| Crystal | Case | Functional | Remark | Result |
|---|---|---|---|---|
| isolated slab with 5 metal-atom layers built from bulk P21/c HfO2 in the (-111) orientation | εxx = εyy = +1.5%, clean slab | r2SCAN+rVV10 | this method missed its lab check | percent change in the distance between cation planes 1 and 2 with respect to the bulk (counting inward from each surface and averaging the two) 0.4 %; percent change in the distance between cation planes 2 and 3 with respect to the bulk (counting inward from each surface and averaging the two) 0.0 % |
| a free-standing (101) film of 8 cation layers cut from non-polar orthorhombic (Pbcn) ZrO2 | indexed on a 5.0 × 5.6 × 5.2 Å cell, with 2 H2O taken up on each face per 41 Å² cell | r2SCAN+rVV10 | not checked against measurements; the Pbcn crystal isn't quite a minimum; it may have no barrier to the lower form; only metastable | percent change in the distance between cation planes 1 and 2 with respect to the bulk (counting inward from each surface and averaging the two) -13.9 %; percent change in the distance between cation planes 2 and 3 with respect to the bulk (counting inward from each surface and averaging the two) 6.8 %; percent change in the distance between cation planes 3 and 4 with respect to the bulk (counting inward from each surface and averaging the two) -6.3 %; percent change in the distance between cation planes 4 and 5 with respect to the bulk (counting inward from each surface and averaging the two) 5.6 % |
| a free-standing (010) film of 8 cation layers cut from non-polar orthorhombic (Pbcn) Hf0.5Zr0.5O2 | indexed on a 4.9 × 5.7 × 5.2 Å cell, Hf and Zr in alternate planes, bare | r2SCAN+rVV10 | this method missed its lab check | relative change in interlayer spacing from the bulk value for cation layers 1 and 2 (layer 1 at the face with the higher vacuum level) -1.8 %; relative change in interlayer spacing from the bulk value for cation layers 2 and 3 (layer 1 at the face with the higher vacuum level) -0.4 %; relative change in interlayer spacing from the bulk value for cation layers 3 and 4 (layer 1 at the face with the higher vacuum level) -0.2 %; relative change in interlayer spacing from the bulk value for cation layers 4 and 5 (layer 1 at the face with the higher vacuum level) -0.1 %; relative change in interlayer spacing from the bulk value for cation layers 5 and 6 (layer 1 at the face with the higher vacuum level) -0.3 %; relative change in interlayer spacing from the bulk value for cation layers 6 and 7 (layer 1 at the face with the higher vacuum level) -0.6 % |
| a free-standing (100) film of 6 cation layers cut from rock salt (Fm-3m) AlN | bare | r2SCAN+rVV10 | this method missed its lab check | percent change in the distance between cation planes 1 and 2 with respect to the bulk (counting inward from each surface and averaging the two) -1.7 %; percent change in the distance between cation planes 2 and 3 with respect to the bulk (counting inward from each surface and averaging the two) 0.3 %; percent change in the distance between cation planes 3 and 4 with respect to the bulk (counting inward from each surface and averaging the two) -0.1 % |